DFT results

| compound | space group | functional | result |
|---|---|---|---|
| LiTaTe3O12 | P1 | r2SCAN | electron effective mass along an axis tilted 17 degrees from [011] 0.63 m₀; electron effective mass along an axis tilted 14 degrees from [01−1] 0.80 m₀; electron effective mass at 15° from the normal to the bc plane 1.0 m₀ |
| K4AgF5 | I4/m | r2SCAN | me* (∥ ab) 0.67 m₀; effective electron mass in the c direction 0.62 m₀ |
| ordered LiVSe1.5S0.5 | P3m1 | r2SCAN | me* (∥ ab) 1.5 m₀ |
| ordered Ba0.8Sr0.2Te | R-3m | r2SCAN+rVV10 | me* (∥ ab) 0.38 m₀; effective electron mass in the c direction 0.40 m₀ |